First-principles data

transition-state theory on r2SCAN+rVV10 gives the reaction [C4H10Si]H* + MoCl5 → [C4H10Si]MoCl4* + HCl at a full inhibitor layer of butylsilane (bound by SiH3(nBu) → SiC4H11* + ½ H2; 5.6 per nm²), less one molecule per cell, on bare TiN(100) (1.78 nm² cell, gas at 10 Pa) (remark: not checked against measurements; a lower path may exist; from a constrained structure, not a true saddle; other bonds change too; the true top may be higher; with estimated vibrations) a log10 of the reactive sticking probability at 400 °C of -21.5.